Calculated properties

Q: What does r2SCAN give for monoclinic Ca3Pt3Al8 [C2/m, #12]?
A: The L* (CIELAB colour) is 81, the a* is -2, the b* is 7 and the metric chroma C*ab is 7.

Q: What does r2SCAN give for tetragonal Ti2VIr2CuAl2 [P-4m2, #115]?
A: The L* (CIELAB colour) is 76, the a* is 1, the b* is -1 and the metric chroma C*ab is 2.

Q: What does r2SCAN give for SrPdZn4 [Pmma]?
A: The L* (CIELAB colour) is 85, the a* is 3, the b* is 8 and the metric chroma C*ab is 8.

Q: What does r2SCAN give for Y5Rh4Zn [P4/mmm]?
A: The L* (CIELAB colour) is 74, the a* is 8, the b* is 13 and the metric chroma C*ab is 15.

Task: estimate the r2SCAN+rVV10 result for LaY2Sb3 [P-3m1].
Answer: L* (CIELAB colour) 68, a* 1, b* 1 and metric chroma C*ab 1

Task: estimate the r2SCAN result for Ag7In4Ga [C2/m].
Answer: L* (CIELAB colour) 89, a* 0.00, b* 0.00 and metric chroma C*ab 0.00

Task: estimate the r2SCAN result for CaY3Pt8 [P3m1].
Answer: L* (CIELAB colour) 78, a* 0.00, b* -1 and metric chroma C*ab 1

Task: estimate the r2SCAN result for tetragonal Rh2CoSn [I4/mmm, #139].
Answer: L* (CIELAB colour) 74, a* 4, b* -3 and metric chroma C*ab 5

Task: estimate the r2SCAN result for LaCuC [C2/m].
Answer: L* (CIELAB colour) 72, a* 4, b* 8 and metric chroma C*ab 9

Task: estimate the r2SCAN result for cubic LaAg2Zn [Fm-3m, #225].
Answer: L* (CIELAB colour) 83, a* -2, b* 23 and metric chroma C*ab 23

Q: What does r2SCAN give for tetragonal MnPdAuZn [I-4m2, #119]?
A: The L* (CIELAB colour) is 78, the a* is 4, the b* is 6 and the metric chroma C*ab is 7.

Task: estimate the r2SCAN result for tetragonal Sc5Pd4Ag [P4/mmm, #123].
Answer: L* (CIELAB colour) 70, a* 9, b* 23 and metric chroma C*ab 25

Q: What does r2SCAN give for monoclinic Ca2ScPt2 [C2/c, #15]?
A: The L* (CIELAB colour) is 77, the a* is 2, the b* is 16 and the metric chroma C*ab is 16.

Task: estimate the r2SCAN result for tetragonal LiYPb2 [P4/mmm, #123].
Answer: L* (CIELAB colour) 82, a* 3, b* 6 and metric chroma C*ab 6

Task: estimate the r2SCAN result for tetragonal Hf4RuIr3 [I4/mmm, #139].
Answer: L* (CIELAB colour) 73, a* 3, b* 4 and metric chroma C*ab 5

Q: What does r2SCAN give for Sr5AuZn2 [I4/mcm]?
A: The L* (CIELAB colour) is 85, the a* is -3, the b* is 3 and the metric chroma C*ab is 5.